gaseous LaCp2Br⁻ (doublet, anion of: bromobis(cyclopentadienyl)lanthanum) was studied in ωB97X-D3(BJ), where its Hirshfeld atomic charge of La equals 0.29 e, its Hirshfeld charge per Cp ligand equals -0.43 e, its Hirshfeld atomic charge of Br equals -0.43 e, its Hirshfeld atomic spin population of lanthanum equals 0.75, its lowest Hirshfeld spin population on one cyclopentadienyl ligand equals 0.11 and its highest Hirshfeld spin population on one cyclopentadienyl ligand equals 0.12.